Calculated properties

According to HSE06 on r2SCAN geometries, an O atom (bonded to 2 In and 1 Ga; 3.42 Å from the defect) at an O vacancy (charge 0; the missing O was bonded to 1 In, 2 Ga and 1 Zn; nearest metals Ga at 1.6 Å, In at 2.1 Å, Ga at 2.2 Å, Zn at 2.5 Å and Ga at 2.9 Å) in a-InGaZnO₄ (low density, 4.75 g/cc) (remark: such values missed their lab check; a learned potential made the glass) has a NQCC C_Q for ¹⁷O of 6.51 MHz.